Relaxed structures from a DFT study of Ca in place of Zn at the 180° domain wall on (21-30) in wurtzite ZnO

They can include metastable forms and reference structures, such as a clean host or a free molecule. Learned potentials proposed many of the starting structures, and made any amorphous part.

The defect with the wall at one place (CaO108Zn107), relaxed in r2SCAN+rVV10:
216
Lattice="10.3901 0 0 0 8.5351 0 -0.0003 3.0373 28.6637" pbc="T T T"
O 2.861 0.241 0.397
O 8.051 0.245 0.405
Zn 4.889 0.258 0.409
Zn 10.078 0.259 0.428
Zn 2.292 2.047 0.766
O 0.265 2.068 0.768
O 5.454 2.069 0.76
Zn 7.482 2.052 0.768
O 2.856 5.737 1.467
Zn 4.882 5.744 1.483
O 8.049 5.739 1.471
Zn 10.074 5.746 1.492
O 0.283 7.565 1.814
Zn 2.255 7.557 1.791
O 5.474 7.566 1.805
Zn 7.446 7.559 1.794
O 2.876 2.686 2.51
Zn 4.846 2.688 2.504
O 8.071 2.687 2.511
Zn 10.041 2.689 2.508
O 0.28 4.511 2.866
Zn 2.25 4.512 2.851
O 5.473 4.511 2.863
Zn 7.444 4.513 2.853
O 2.873 8.175 3.557
Zn 4.841 8.181 3.564
O 8.067 8.176 3.559
Zn 10.036 8.181 3.569
O 0.276 1.47 3.917
Zn 2.245 1.464 3.915
O 5.47 1.469 3.915
Zn 7.44 1.465 3.916
O 2.873 5.123 4.614
Zn 4.841 5.125 4.62
O 8.067 5.124 4.615
Zn 10.036 5.125 4.621
O 0.276 6.952 4.96
Zn 2.247 6.951 4.958
O 5.47 6.953 4.961
Zn 7.44 6.951 4.958
O 2.873 2.074 5.672
Zn 4.844 2.076 5.675
O 8.068 2.075 5.673
Zn 10.039 2.077 5.675
O 0.276 3.904 6.017
Zn 2.244 3.902 6.012
O 5.47 3.905 6.019
Zn 7.439 3.903 6.013
O 2.873 7.559 6.717
Zn 4.842 7.565 6.718
O 8.068 7.56 6.716
Zn 10.037 7.566 6.714
Zn 2.244 0.847 7.07
Zn 7.439 0.848 7.07
O 0.275 0.852 7.074
O 5.47 0.853 7.077
O 2.878 4.516 7.769
Zn 4.848 4.515 7.781
O 8.071 4.517 7.771
Zn 10.042 4.515 7.778
O 0.281 6.341 8.113
Zn 2.25 6.339 8.127
O 5.473 6.342 8.122
Zn 7.442 6.34 8.125
O 2.88 1.458 8.83
Zn 4.852 1.468 8.843
O 8.073 1.462 8.83
Zn 10.046 1.469 8.839
Zn 2.287 3.281 9.147
Zn 7.478 3.284 9.148
O 0.263 3.287 9.155
O 5.453 3.289 9.165
Zn 10.077 6.984 9.849
O 2.861 6.959 9.87
Zn 4.889 6.979 9.866
O 8.05 6.965 9.865
O 0.265 8.784 10.229
Zn 2.292 8.768 10.225
O 5.454 8.786 10.239
Zn 7.482 8.773 10.225
Zn 0.296 3.906 11.013
O 2.326 3.892 11.013
Zn 5.492 3.908 11.026
O 7.519 3.895 11.013
O 10.117 5.718 11.342
Zn 2.9 5.698 11.374
O 4.926 5.72 11.372
Zn 8.09 5.704 11.368
Zn 0.301 9.397 12.093
O 2.328 9.388 12.087
Zn 5.498 9.397 12.104
O 7.522 9.392 12.086
Zn 2.93 2.674 12.408
O 4.903 2.685 12.425
Zn 8.123 2.678 12.407
O 10.095 2.682 12.404
Zn 0.348 6.346 13.07
O 2.317 6.339 13.118
Zn 5.533 6.34 13.114
O 7.501 6.34 13.111
Zn 2.939 8.165 13.472
O 4.909 8.163 13.485
Zn 8.127 8.163 13.467
O 10.099 8.154 13.464
Zn 0.338 3.294 14.163
O 2.31 3.29 14.176
Zn 5.54 3.297 14.185
O 7.509 3.294 14.177
Zn 2.937 5.115 14.526
O 4.906 5.122 14.527
Zn 8.139 5.122 14.517
O 10.107 5.127 14.466
Zn 0.349 8.751 15.219
O 2.317 8.769 15.239
Zn 5.542 8.775 15.243
O 7.511 8.769 15.232
O 10.105 2.037 15.534
Zn 2.938 2.066 15.576
O 4.909 2.069 15.582
Zn 8.134 2.064 15.574
Zn 0.349 5.739 16.213
O 2.324 5.724 16.295
Zn 5.534 5.746 16.276
O 7.498 5.753 16.262
Zn 8.148 7.563 16.646
Zn 2.932 7.559 16.656
O 4.903 7.566 16.651
O 10.125 7.56 16.657
Zn 0.352 2.666 17.273
O 2.327 2.688 17.343
Zn 5.531 2.662 17.347
O 7.496 2.653 17.337
O 10.034 4.456 17.48
Zn 8.086 4.495 17.643
Zn 3.005 4.508 17.689
O 4.977 4.513 17.701
Zn 0.344 8.238 18.407
O 2.32 8.166 18.422
Zn 5.539 8.182 18.401
O 7.506 8.187 18.391
Zn 2.925 10.007 18.767
O 4.896 10 18.767
Zn 8.152 10.009 18.762
O 10.126 10.071 18.759
Ca 0.273 5.112 19.462
O 2.484 5.115 19.468
Zn 5.59 5.117 19.471
O 7.604 5.114 19.469
Zn 3.003 6.961 19.826
O 4.977 6.954 19.828
Zn 8.09 7.006 19.84
O 10.041 7.166 19.868
O 2.317 10.607 20.537
Zn 5.534 10.58 20.53
O 7.501 10.565 20.529
Zn 0.338 10.551 20.577
Zn 3.001 3.888 20.892
O 4.975 3.895 20.886
Zn 8.087 3.858 20.93
O 10.036 3.765 21.058
O 2.327 7.548 21.582
Zn 0.351 7.577 21.632
Zn 5.532 7.559 21.614
O 7.497 7.554 21.624
Zn 2.932 9.384 21.952
O 4.902 9.387 21.954
Zn 8.14 9.38 21.962
O 10.106 9.38 22.013
O 2.324 4.494 22.641
Zn 0.348 4.469 22.72
Zn 5.532 4.509 22.668
O 7.496 4.508 22.68
Zn 2.931 6.329 23.002
O 4.901 6.335 23.01
Zn 8.148 6.329 23.01
O 10.122 6.318 23.01
O 2.315 9.989 23.716
Zn 5.535 9.994 23.715
O 7.505 9.995 23.718
Zn 0.342 10 23.757
Zn 2.94 3.282 24.061
O 4.907 3.286 24.066
Zn 8.138 3.285 24.073
O 10.103 3.279 24.134
Zn 0.341 6.942 24.774
O 2.312 6.938 24.762
Zn 5.542 6.945 24.763
O 7.512 6.94 24.767
Zn 2.945 8.761 25.115
O 4.913 8.77 25.12
Zn 8.135 8.768 25.117
O 10.104 8.761 25.142
O 2.316 3.9 25.82
Zn 5.532 3.897 25.829
O 7.501 3.9 25.829
Zn 0.346 3.903 25.876
Zn 2.94 5.725 26.177
O 4.909 5.726 26.17
Zn 8.13 5.723 26.183
O 10.101 5.729 26.186
Zn 0.335 9.385 26.902
O 2.308 9.376 26.874
Zn 5.53 9.387 26.888
O 7.503 9.38 26.879
Zn 2.906 11.197 27.198
O 4.928 11.207 27.214
Zn 8.098 11.202 27.205
O 10.123 11.201 27.239
O 2.328 6.342 27.92
O 7.52 6.346 27.924
Zn 0.299 6.365 27.928
Zn 5.493 6.362 27.916
Zn 2.897 8.152 28.271
O 4.923 8.169 28.282
Zn 8.091 8.155 28.275
O 10.118 8.168 28.295

The defect with the wall at one place (CaO108Zn107), relaxed in r2SCAN+rVV10:
216
Lattice="10.3901 0 0 0 8.5351 0 -0.0003 3.0373 28.6637" pbc="T T T"
O 2.866 0.244 0.38
O 8.059 0.24 0.38
Zn 4.892 0.256 0.393
Zn 10.088 0.254 0.379
Zn 7.484 2.046 0.74
O 0.267 2.066 0.708
Zn 2.295 2.052 0.735
O 5.459 2.067 0.738
O 2.863 5.741 1.452
Zn 4.887 5.745 1.47
O 8.056 5.736 1.454
Zn 10.083 5.745 1.459
O 0.289 7.565 1.77
Zn 2.261 7.561 1.774
O 5.482 7.568 1.791
Zn 7.455 7.558 1.774
Zn 10.037 2.694 2.436
O 2.884 2.688 2.477
Zn 4.852 2.688 2.48
O 8.069 2.687 2.485
O 0.286 4.502 2.829
Zn 2.258 4.511 2.833
Zn 7.446 4.513 2.838
O 5.476 4.511 2.851
O 2.877 8.177 3.543
O 8.075 8.173 3.542
Zn 10.047 8.177 3.529
Zn 4.845 8.18 3.551
O 0.279 1.475 3.831
Zn 2.247 1.47 3.883
O 5.479 1.47 3.893
Zn 7.448 1.463 3.893
O 2.875 5.117 4.598
Zn 4.844 5.123 4.609
O 8.068 5.116 4.605
Zn 10.037 5.099 4.585
O 0.281 6.919 4.899
Zn 2.251 6.947 4.941
Zn 7.448 6.949 4.942
O 5.477 6.952 4.948
O 2.888 2.101 5.628
Zn 4.852 2.094 5.642
Zn 10.038 2.086 5.579
O 8.062 2.072 5.661
O 0.261 3.907 6.023
Zn 2.238 3.911 6.012
O 5.483 3.913 6.017
Zn 7.454 3.906 6.022
Zn 10.035 7.549 6.639
O 2.889 7.536 6.704
Zn 4.854 7.544 6.713
O 8.059 7.571 6.709
O 0.353 0.804 6.847
Zn 2.301 0.843 7.01
O 5.408 0.86 7.067
Zn 7.381 0.855 7.054
O 2.88 4.535 7.758
Zn 4.846 4.53 7.767
O 8.066 4.513 7.789
Zn 10.042 4.585 7.773
O 5.49 6.348 8.133
O 0.26 6.42 8.126
Zn 2.234 6.356 8.128
Zn 7.461 6.354 8.133
O 2.785 1.462 8.835
Zn 4.799 1.464 8.838
O 7.898 1.462 8.834
Ca 10.11 1.459 8.829
O 5.408 3.302 9.194
Zn 7.382 3.31 9.193
Zn 2.296 3.352 9.207
O 0.345 3.513 9.235
O 2.885 6.912 9.895
Zn 4.851 6.926 9.896
Zn 10.049 6.898 9.944
O 8.07 6.954 9.904
Zn 2.3 8.741 10.297
O 5.41 8.777 10.254
Zn 7.384 8.769 10.26
O 0.352 8.647 10.424
O 8.06 3.895 10.949
O 2.889 3.901 10.991
Zn 4.854 3.905 10.981
Zn 10.036 3.924 10.999
Zn 2.247 5.727 11.329
O 5.484 5.734 11.321
Zn 7.454 5.731 11.318
O 0.281 5.726 11.38
O 2.889 9.39 12.048
Zn 4.854 9.391 12.036
O 8.063 9.376 12.008
Zn 10.04 9.35 12.088
O 0.264 2.664 12.377
Zn 2.239 2.676 12.377
O 5.485 2.681 12.377
Zn 7.455 2.675 12.368
O 2.881 6.341 13.086
Zn 4.852 6.34 13.082
O 8.071 6.335 13.083
Zn 10.044 6.346 13.124
Zn 2.248 8.166 13.441
O 5.479 8.167 13.434
Zn 7.446 8.164 13.429
O 0.283 8.16 13.502
O 2.873 3.287 14.135
Zn 4.844 3.292 14.13
O 8.074 3.284 14.129
Zn 10.045 3.288 14.141
O 0.282 5.107 14.51
Zn 2.251 5.114 14.485
O 5.472 5.116 14.487
Zn 7.441 5.108 14.482
O 2.885 8.782 15.197
Zn 4.854 8.779 15.197
O 8.07 8.781 15.187
Zn 10.04 8.785 15.244
O 5.476 2.073 15.538
Zn 7.446 2.071 15.545
O 0.284 2.075 15.554
Zn 2.255 2.07 15.55
O 2.883 5.727 16.246
O 8.077 5.723 16.241
Zn 4.855 5.733 16.255
Zn 10.05 5.731 16.27
O 0.262 7.547 16.608
Zn 2.287 7.549 16.573
Zn 7.48 7.544 16.565
O 5.457 7.553 16.581
O 2.865 2.693 17.292
Zn 4.892 2.709 17.283
O 8.057 2.689 17.288
Zn 10.086 2.712 17.295
Zn 2.295 4.502 17.642
O 5.462 4.516 17.649
Zn 7.488 4.499 17.639
O 0.267 4.515 17.663
O 2.334 8.165 18.436
Zn 5.496 8.177 18.44
O 7.524 8.16 18.428
Zn 0.307 8.178 18.46
Zn 2.903 9.972 18.799
O 4.931 9.988 18.791
Zn 8.093 9.967 18.797
O 10.12 9.987 18.799
Zn 0.311 5.13 19.523
O 2.336 5.125 19.502
Zn 5.503 5.128 19.514
O 7.528 5.121 19.498
Zn 2.939 6.943 19.826
Zn 8.129 6.942 19.822
O 10.101 6.95 19.845
O 4.911 6.951 19.836
Zn 0.343 10.61 20.539
O 2.314 10.607 20.542
Zn 5.538 10.608 20.535
O 7.508 10.606 20.54
Zn 2.941 3.898 20.884
O 4.911 3.896 20.893
Zn 8.134 3.897 20.882
O 10.105 3.895 20.897
Zn 0.349 7.566 21.6
O 2.317 7.561 21.59
Zn 5.544 7.566 21.595
O 7.512 7.56 21.588
Zn 2.945 9.385 21.946
O 4.914 9.389 21.946
Zn 8.139 9.384 21.945
O 10.109 9.39 21.947
O 2.317 4.509 22.646
O 7.511 4.508 22.644
Zn 0.348 4.511 22.652
Zn 5.543 4.51 22.651
Zn 2.944 6.337 22.989
O 4.915 6.338 22.991
Zn 8.137 6.336 22.988
O 10.108 6.337 22.991
Zn 0.345 9.998 23.706
O 2.317 9.996 23.703
Zn 5.54 9.997 23.706
O 7.511 9.995 23.703
Zn 2.945 3.288 24.044
O 4.914 3.29 24.049
Zn 8.14 3.288 24.043
O 10.108 3.289 24.048
O 2.317 6.946 24.747
O 7.511 6.944 24.747
Zn 0.347 6.951 24.744
Zn 5.542 6.95 24.748
Zn 2.945 8.769 25.101
O 4.914 8.773 25.107
Zn 8.14 8.768 25.1
O 10.109 8.772 25.104
Zn 0.342 3.901 25.808
O 2.312 3.903 25.801
Zn 5.536 3.9 25.812
O 7.506 3.901 25.799
O 10.103 5.726 26.143
Zn 2.942 5.726 26.155
O 4.911 5.727 26.152
Zn 8.134 5.725 26.157
Zn 0.338 9.389 26.869
O 2.31 9.382 26.86
Zn 5.532 9.389 26.874
O 7.504 9.379 26.86
Zn 2.906 11.204 27.179
O 4.931 11.21 27.196
Zn 8.097 11.202 27.177
O 10.121 11.207 27.185
O 7.523 6.344 27.9
Zn 0.307 6.37 27.878
O 2.334 6.351 27.895
Zn 5.495 6.364 27.896
Zn 2.902 8.159 28.256
O 4.93 8.171 28.269
Zn 8.091 8.153 28.255
O 10.119 8.169 28.259

The defect with the wall at one place (CaO108Zn107), relaxed in r2SCAN+rVV10:
216
Lattice="10.3901 0 0 0 8.5351 0 -0.0003 3.0373 28.6637" pbc="T T T"
O 2.865 0.244 0.386
O 8.059 0.244 0.388
Zn 4.893 0.258 0.397
Zn 10.087 0.259 0.398
O 0.268 2.067 0.749
O 5.461 2.067 0.75
Zn 2.295 2.05 0.754
Zn 7.488 2.05 0.755
O 2.863 5.739 1.455
Zn 4.887 5.744 1.471
O 8.056 5.739 1.456
Zn 10.081 5.746 1.468
O 0.288 7.566 1.789
Zn 2.26 7.559 1.778
O 5.482 7.566 1.792
Zn 7.454 7.559 1.778
O 2.883 2.686 2.498
Zn 4.853 2.687 2.493
O 8.077 2.686 2.499
Zn 10.047 2.688 2.49
O 0.287 4.511 2.841
Zn 2.257 4.513 2.838
O 5.48 4.511 2.849
Zn 7.45 4.513 2.837
O 2.88 8.174 3.544
O 8.074 8.174 3.545
Zn 10.043 8.179 3.547
Zn 4.848 8.178 3.552
O 0.283 1.466 3.895
Zn 2.253 1.462 3.901
O 5.477 1.468 3.903
Zn 7.447 1.462 3.903
O 2.88 5.124 4.599
Zn 4.848 5.126 4.605
O 8.074 5.125 4.599
Zn 10.042 5.129 4.593
O 0.283 6.953 4.944
Zn 2.255 6.951 4.947
Zn 7.448 6.953 4.948
O 5.477 6.953 4.951
O 2.881 2.071 5.66
Zn 4.852 2.072 5.663
O 8.075 2.072 5.662
Zn 10.047 2.072 5.654
O 0.286 3.901 5.978
Zn 2.253 3.9 5.996
O 5.478 3.902 6.002
Zn 7.445 3.9 5.994
O 2.881 7.558 6.708
Zn 4.85 7.563 6.71
O 8.075 7.558 6.71
Zn 10.045 7.564 6.701
Zn 2.248 0.847 7.059
Zn 7.452 0.849 7.065
O 0.28 0.851 7.056
O 5.483 0.851 7.065
Zn 10.045 4.513 7.73
O 2.89 4.517 7.751
Zn 4.858 4.514 7.762
O 8.075 4.515 7.753
O 0.285 6.33 8.095
Zn 2.255 6.335 8.116
O 5.481 6.34 8.117
Zn 7.451 6.338 8.119
O 2.894 1.457 8.815
Zn 4.865 1.464 8.831
O 8.079 1.463 8.831
Zn 10.055 1.47 8.826
O 0.29 3.291 9.094
Zn 2.311 3.282 9.134
Zn 7.479 3.288 9.136
O 5.452 3.289 9.153
Zn 10.088 6.957 9.839
O 2.858 6.945 9.865
Zn 4.883 6.966 9.86
O 8.064 6.958 9.862
O 0.294 8.754 10.176
Zn 2.318 8.764 10.21
O 5.451 8.775 10.228
Zn 7.481 8.763 10.218
Zn 0.29 3.931 10.937
O 2.329 3.888 11.008
Zn 5.484 3.925 11.008
O 7.501 3.929 10.991
Zn 2.88 5.703 11.387
O 4.907 5.726 11.382
Zn 8.099 5.718 11.386
O 10.136 5.733 11.383
Zn 0.297 9.376 12.022
O 2.335 9.397 12.074
Zn 5.484 9.375 12.099
O 7.499 9.366 12.085
O 10.016 2.63 12.185
Zn 2.985 2.675 12.394
O 4.961 2.686 12.421
Zn 8.069 2.665 12.352
O 2.309 6.337 13.14
Zn 0.334 6.412 13.122
Zn 5.527 6.355 13.116
O 7.494 6.363 13.115
Zn 2.911 8.179 13.483
O 4.883 8.168 13.496
Zn 8.139 8.181 13.487
O 10.113 8.241 13.488
Ca 0.264 3.287 14.172
O 2.474 3.288 14.182
Zn 5.584 3.292 14.192
O 7.596 3.288 14.188
Zn 2.996 5.131 14.545
O 4.969 5.127 14.548
Zn 8.083 5.176 14.563
O 10.033 5.34 14.586
Zn 0.334 8.728 15.304
O 7.493 8.739 15.256
O 2.31 8.778 15.258
Zn 5.528 8.754 15.257
Zn 8.081 2.033 15.65
Zn 2.991 2.062 15.608
O 4.966 2.069 15.605
O 10.03 1.944 15.773
O 2.32 5.721 16.3
Zn 5.525 5.73 16.333
O 7.49 5.727 16.344
Zn 0.345 5.749 16.35
Zn 2.926 7.556 16.671
O 4.896 7.558 16.675
Zn 8.134 7.552 16.685
O 10.099 7.551 16.732
Zn 0.342 2.643 17.439
O 2.318 2.666 17.362
Zn 5.525 2.681 17.389
O 7.491 2.68 17.402
Zn 2.925 4.501 17.72
O 4.895 4.507 17.729
Zn 8.141 4.501 17.73
O 10.116 4.491 17.729
O 2.31 8.163 18.434
Zn 5.53 8.166 18.433
O 7.5 8.169 18.439
Zn 0.338 8.173 18.474
Zn 2.933 9.991 18.787
O 4.902 9.992 18.789
Zn 8.131 9.993 18.8
O 10.098 9.986 18.854
Zn 0.336 5.113 19.493
O 2.308 5.114 19.48
Zn 5.537 5.116 19.483
O 7.508 5.116 19.487
Zn 2.938 6.941 19.838
O 4.908 6.943 19.838
Zn 8.129 6.945 19.841
O 10.099 6.935 19.86
O 2.316 10.605 20.548
Zn 5.532 10.603 20.547
Zn 0.346 10.609 20.592
O 7.501 10.604 20.557
Zn 2.94 3.9 20.888
O 4.91 3.899 20.89
Zn 8.131 3.897 20.894
O 10.102 3.902 20.905
Zn 0.34 7.554 21.611
O 2.312 7.555 21.596
Zn 5.535 7.556 21.596
O 7.505 7.556 21.6
Zn 2.94 9.381 21.952
O 4.909 9.382 21.953
Zn 8.132 9.382 21.956
O 10.102 9.376 21.977
O 2.313 4.509 22.647
Zn 5.536 4.508 22.649
Zn 0.342 4.512 22.66
O 7.506 4.509 22.652
Zn 2.94 6.335 23.002
O 4.91 6.335 23.002
Zn 8.133 6.335 23.004
O 10.104 6.335 23.014
Zn 0.343 9.994 23.729
O 2.314 9.993 23.71
Zn 5.536 9.994 23.712
O 7.507 9.994 23.715
Zn 2.942 3.287 24.047
Zn 8.137 3.287 24.05
O 4.911 3.288 24.052
O 10.106 3.289 24.059
Zn 0.344 6.949 24.766
O 2.314 6.943 24.759
Zn 5.538 6.947 24.758
O 7.508 6.943 24.762
Zn 2.944 8.767 25.109
O 4.912 8.771 25.114
Zn 8.137 8.767 25.111
O 10.105 8.77 25.125
Zn 0.34 3.9 25.82
O 2.311 3.901 25.805
Zn 5.534 3.898 25.814
O 7.505 3.901 25.807
Zn 2.939 5.722 26.168
O 4.909 5.724 26.162
Zn 8.133 5.723 26.17
O 10.103 5.723 26.167
Zn 0.338 9.39 26.886
O 2.31 9.381 26.868
Zn 5.531 9.389 26.88
O 7.503 9.382 26.87
Zn 2.905 11.204 27.185
O 4.929 11.21 27.2
Zn 8.098 11.204 27.187
O 10.124 11.21 27.203
O 2.33 6.344 27.91
O 7.524 6.343 27.912
Zn 0.302 6.362 27.907
Zn 5.497 6.36 27.905
Zn 2.9 8.153 28.26
O 4.927 8.167 28.271
Zn 8.092 8.153 28.26
O 10.12 8.167 28.271

The defect with the wall at one place (CaO108Zn107), relaxed in r2SCAN+rVV10:
216
Lattice="10.3901 0 0 0 8.5351 0 -0.0003 3.0373 28.6637" pbc="T T T"
O 2.863 0.243 0.387
O 8.057 0.245 0.387
Zn 4.89 0.258 0.397
Zn 10.084 0.259 0.399
O 0.266 2.067 0.747
O 5.459 2.068 0.747
Zn 2.293 2.05 0.752
Zn 7.486 2.051 0.751
O 2.86 5.738 1.457
Zn 4.884 5.745 1.471
O 8.053 5.74 1.455
Zn 10.079 5.746 1.47
O 0.285 7.566 1.79
Zn 2.257 7.558 1.779
O 5.479 7.567 1.792
Zn 7.451 7.559 1.777
O 2.88 2.688 2.495
Zn 4.849 2.69 2.488
O 8.074 2.689 2.494
Zn 10.044 2.691 2.486
O 0.284 4.512 2.844
Zn 2.254 4.514 2.842
Zn 7.447 4.514 2.837
O 5.476 4.512 2.851
O 2.875 8.173 3.546
O 8.07 8.175 3.544
Zn 10.039 8.178 3.549
Zn 4.844 8.179 3.551
O 0.279 1.467 3.89
Zn 2.248 1.463 3.896
O 5.473 1.469 3.896
Zn 7.442 1.463 3.895
O 2.876 5.125 4.604
Zn 4.844 5.129 4.606
O 8.07 5.128 4.598
Zn 10.039 5.131 4.596
O 0.279 6.955 4.948
Zn 7.444 6.955 4.947
Zn 2.251 6.953 4.951
O 5.473 6.955 4.953
Zn 10.04 2.074 5.646
O 2.877 2.073 5.653
Zn 4.847 2.075 5.654
O 8.069 2.077 5.651
O 0.282 3.9 5.981
Zn 2.251 3.9 6.005
O 5.47 3.904 6.004
Zn 7.44 3.904 5.994
O 2.875 7.56 6.715
Zn 4.847 7.565 6.714
O 8.071 7.563 6.709
Zn 10.043 7.564 6.71
O 0.277 0.856 7.048
Zn 2.245 0.854 7.053
O 5.477 0.857 7.058
Zn 7.447 0.856 7.054
O 8.07 4.516 7.748
Zn 10.04 4.515 7.727
O 2.873 4.507 7.765
Zn 4.84 4.52 7.758
O 0.277 6.332 8.104
Zn 2.245 6.332 8.113
O 5.473 6.342 8.118
Zn 7.442 6.339 8.108
O 2.881 1.467 8.809
Zn 4.851 1.469 8.818
O 8.079 1.472 8.814
Zn 10.053 1.465 8.818
O 0.288 3.298 9.125
Zn 7.438 3.296 9.149
Zn 2.257 3.291 9.186
O 5.47 3.296 9.159
O 2.877 6.926 9.881
Zn 10.053 6.935 9.874
Zn 4.848 6.956 9.882
O 8.079 6.956 9.866
O 0.293 8.744 10.161
Zn 2.314 8.76 10.188
O 5.446 8.778 10.208
Zn 7.475 8.776 10.191
Zn 10.031 3.955 10.834
O 2.889 3.896 10.928
Zn 4.923 3.938 10.911
O 7.999 3.948 10.894
O 0.262 5.733 11.296
Zn 2.298 5.7 11.286
O 5.44 5.757 11.294
Zn 7.469 5.759 11.275
Zn 0.304 9.374 12.006
O 2.345 9.383 12.057
Zn 5.49 9.375 12.078
O 7.505 9.362 12.063
O 10.045 2.613 12.221
Zn 2.988 2.634 12.433
O 5.016 2.684 12.425
Zn 8.041 2.655 12.374
O 2.334 6.33 13.15
Zn 0.305 6.413 13.146
O 7.511 6.372 13.133
Zn 5.492 6.365 13.159
Zn 2.909 8.165 13.474
O 4.883 8.181 13.49
Zn 8.144 8.182 13.474
O 10.12 8.242 13.482
Ca 0.273 3.289 14.18
O 2.483 3.277 14.187
Zn 5.591 3.292 14.191
O 7.601 3.289 14.191
Zn 2.995 5.126 14.54
O 4.968 5.122 14.557
Zn 8.082 5.179 14.556
O 10.034 5.338 14.594
O 7.498 8.742 15.248
Zn 0.338 8.729 15.3
O 2.314 8.776 15.253
Zn 5.534 8.759 15.253
Zn 2.998 2.052 15.619
O 4.972 2.072 15.61
Zn 8.087 2.032 15.654
O 10.035 1.94 15.779
O 2.324 5.715 16.301
Zn 5.53 5.73 16.342
O 7.494 5.725 16.345
Zn 0.35 5.75 16.358
Zn 2.929 7.552 16.666
O 4.899 7.559 16.669
Zn 8.136 7.553 16.677
O 10.102 7.552 16.729
Zn 0.344 2.64 17.444
O 2.321 2.663 17.365
Zn 5.53 2.681 17.393
O 7.494 2.68 17.405
Zn 2.928 4.499 17.723
O 4.898 4.506 17.733
Zn 8.145 4.501 17.731
O 10.119 4.489 17.732
O 2.312 8.16 18.43
Zn 5.533 8.165 18.43
O 7.502 8.167 18.434
Zn 0.34 8.171 18.472
Zn 2.935 9.987 18.791
O 4.904 9.99 18.791
Zn 8.133 9.991 18.801
O 10.1 9.983 18.858
Zn 0.338 5.112 19.497
O 2.31 5.113 19.482
Zn 5.54 5.116 19.487
O 7.511 5.115 19.488
Zn 2.939 6.94 19.837
O 4.91 6.943 19.836
Zn 8.13 6.945 19.839
O 10.101 6.934 19.859
O 2.317 10.603 20.549
Zn 5.533 10.602 20.549
Zn 0.347 10.607 20.595
O 7.503 10.603 20.558
Zn 2.942 3.898 20.89
O 4.911 3.897 20.892
Zn 8.132 3.896 20.895
O 10.103 3.9 20.907
Zn 0.341 7.553 21.61
O 2.313 7.554 21.595
Zn 5.536 7.555 21.595
O 7.506 7.555 21.598
Zn 2.941 9.379 21.954
O 4.91 9.381 21.954
Zn 8.133 9.38 21.957
O 10.103 9.375 21.979
O 2.314 4.508 22.648
Zn 0.343 4.511 22.662
Zn 5.537 4.508 22.65
O 7.507 4.509 22.653
Zn 2.94 6.335 23.001
O 4.91 6.335 23.001
Zn 8.134 6.335 23.003
O 10.104 6.334 23.014
Zn 0.343 9.993 23.731
O 2.314 9.992 23.712
Zn 5.536 9.993 23.713
O 7.507 9.993 23.715
Zn 2.942 3.286 24.049
O 4.911 3.288 24.053
Zn 8.137 3.286 24.05
O 10.106 3.288 24.06
Zn 0.344 6.949 24.766
O 2.314 6.943 24.759
Zn 5.538 6.948 24.757
O 7.507 6.943 24.76
Zn 2.944 8.767 25.111
O 4.911 8.771 25.115
Zn 8.137 8.767 25.112
O 10.105 8.769 25.126
Zn 0.339 3.899 25.821
O 2.31 3.9 25.806
Zn 5.534 3.898 25.815
O 7.504 3.901 25.807
Zn 2.938 5.722 26.168
O 4.908 5.724 26.16
Zn 8.132 5.723 26.168
O 10.102 5.723 26.166
Zn 0.337 9.39 26.888
O 2.309 9.381 26.869
Zn 5.53 9.389 26.881
O 7.502 9.382 26.87
Zn 2.904 11.204 27.186
O 4.928 11.21 27.201
Zn 8.098 11.204 27.186
O 10.123 11.21 27.204
O 2.329 6.344 27.909
O 7.522 6.345 27.909
Zn 0.301 6.362 27.906
Zn 5.495 6.362 27.903
Zn 2.898 8.153 28.262
O 4.925 8.168 28.272
Zn 8.091 8.153 28.26
O 10.119 8.167 28.273
